{"formula": "CrY3Mg2S8", "sg": "No. 166", "case": "sulfur-site bromine (next to 1 Mg and 3 Y), substitution level 1/16", "xc": "PBEsol", "cell spin magnetic moment [Bohr magnetons]": 7, "maximum local spin moment [Bohr magnetons]": 3.150}
{"formula": "Ca2SnO4", "sg": "Pbam", "case": "Ga substituting for Sn, 1 in 8", "xc": "PBEsol", "cell spin magnetic moment [Bohr magnetons]": 0.993, "maximum local spin moment [Bohr magnetons]": 0.096}
{"formula": "TlTaF6", "sg": "R-3", "case": "Zn substituting for Tl, 1 in 4", "xc": "r2SCAN", "cell spin magnetic moment [Bohr magnetons]": 1, "maximum local spin moment [Bohr magnetons]": 0.420}
{"formula": "α-tungsten trioxide", "sg": "No. 129", "case": "tungsten-site erbium, x_Er = 25%", "xc": "PBEsol", "cell spin magnetic moment [Bohr magnetons]": 6, "maximum local spin moment [Bohr magnetons]": 3.111}
{"formula": "In2PAs", "sg": "No. 156", "case": "neutral phosphorus monovacancy, 36-atom supercell", "xc": "PBEsol", "remark": "doubtful", "cell spin magnetic moment [Bohr magnetons]": 0.234, "maximum local spin moment [Bohr magnetons]": 0.011}
{"formula": "Y3RuO7", "sg": "C2221", "case": "Ir substituting for Ru, 1 in 4", "xc": "PBEsol", "remark": "not the ground state; doubtful: the cells may be in different spin or electronic states, so their differences needn't come from the stated change", "cell spin magnetic moment [Bohr magnetons]": 7}
{"formula": "yttrium indium oxide (YInO3)", "sg": "No. 185", "case": "yttrium-site lead (site 2 of 2), substitution level 1/6", "xc": "HLE17", "cell spin magnetic moment [Bohr magnetons]": 1.011, "maximum local spin moment [Bohr magnetons]": 0.237}
{"formula": "Ti2LaKO6", "sg": "No. 12", "case": "oxygen-site fluorine (4-fold site), substitution level 1/18", "xc": "LDA", "cell spin magnetic moment [Bohr magnetons]": 0.967, "maximum local spin moment [Bohr magnetons]": 0.545}